Bi2Ti4Sb5As (Amm2), under biaxial strain of +2.4% in the (010) plane by HSEsol → calculated bandgap 0.0 eV
Al2PSb (Pmc21) by r2SCAN (remark: doubtful) → average high-frequency dielectric constant 9.000, long-wavelength refractive index n∞ averaged over polarisation directions 3.000
Be2HgZnS4 (P3m1) by PBEsol → cell volume per atom 18 Å^3/atom
Nb4C2SeSTe2 (Cm) by r2SCAN+D3(BJ) (remark: without LO-TO splitting) → highest phonon wavenumber at q = 0 (without LO–TO splitting) 596 cm^-1
Al2In3P4Sb (R3m), lattice parameters set to In3Al2As4Sb values by vdW-DF2 → calculated bandgap 0.0 eV
AlNi2Mn (Fm-3m) by r2SCAN → cell volume per atom 12 Å^3/atom
Al2PAs (P3m1) by GFN1-xTB (tight binding) (remark: without LO-TO splitting) → highest phonon wavenumber at q = 0 (without LO–TO splitting) 431 cm^-1
In2Ni2LaB (P4/mmm) by HSE06 → D(E) averaged from about 0.2 eV below to about 0.2 eV above EF 0.508 states/eV per atom
CuScMg2 (P4mm) by PBEsol → C33 67.82 GPa, C44 47.32 GPa, directionally averaged bare plasma frequency 5.335 eV, bare in-plane plasma frequency ωp,ab 5.398 eV, c-axis unscreened plasma energy 5.206 eV, directionally averaged resistivity–mean free path product 11.39 10⁻¹⁶ Ω m²
Zn4PdHf (P4/mmm) by LDA → calculated bandgap 0.0 eV
Sn3ZnPb2Se6 (C2/m) by r2SCAN → harmonic average of the effective mass of holes over crystal directions 0.270 mₑ
GaZn3Hf2 (Pmm2) by MACE-MPA-0 (machine-learned potential) → K0 109 GPa
Sc2O2S (P-3m1) by PBEsol → C13 97.21 GPa, C33 247.5 GPa, C44 96.26 GPa, Hill-averaged Poisson ratio 0.274, longitudinal sound speed in the polycrystalline material 8.103 km/s, transverse elastic wave velocity in the polycrystal 4.518 km/s
ZnCsAs (C2/m), under an applied pressure of 1 GPa by r2SCAN → longest As bond length in the first coordination shell 2.586 angstrom, volumetric change -4.655 %
YLaNa2Se4 (P2/m) by r2SCAN+D3(BJ) (remark: doubtful) → conduction-band effective mass 0.56 mₑ
cubic perovskite MoBaO3, (001) biaxial strain, ε∥ = +3.6%, ε⊥ = 0 by r2SCAN (remark: without LO-TO splitting) → highest phonon wavenumber at q = 0 (without LO–TO splitting) 488 cm^-1
TaCs2OCl5 (I4mm) by r2SCAN → length of lattice vector a 7.105 angstrom, cell length c 10.85 angstrom, calculated density 3.880 g cm⁻³, ⟨dNN⟩ 2.544 angstrom, mean shortest distance from Cl to any other atom 2.458 angstrom
Ca4SSe3 (Cmmm), under biaxial strain of -3.6% in the (001) plane by r2SCAN → length of lattice vector a 8.012 angstrom, unit-cell parameter b 11.33 angstrom, cell length c 4.251 angstrom, calculated density 3.695 g cm⁻³, ⟨dNN⟩ 2.822 angstrom, d_min(Ca–first shell) 2.791 angstrom
Al3Ir (Pm-3n) by r2SCAN → cell volume per atom 14 Å^3/atom
AgSc3Y2Se8 (R3m) by PBEsol (remark: without LO-TO splitting) → highest phonon wavenumber at q = 0 (without LO–TO splitting) 281 cm^-1
ZnAuZrHf (P4mm) by LDA (remark: doubtful: it includes the strain energy of another functional's geometry) → formation energy from the elements -0.4 eV atom⁻¹
InGa3P3Sb (R3m) by r2SCAN → cell volume per atom 24 Å^3/atom
Mo3TaZr (Fmm2) by r2SCAN → length of lattice vector a 3.217 angstrom, unit-cell parameter b 4.708 angstrom, cell length c 22.62 angstrom, calculated density 10.86 g cm⁻³, ⟨dNN⟩ 2.711 angstrom, mean interatomic distance between zirconium and its 8 nearest neighbouring atoms 2.869 angstrom
LuNaKCsF6 (I-4) by SevenNet-0+D3(BJ) (machine-learned potential) → formation energy from the elements -3.4 eV atom⁻¹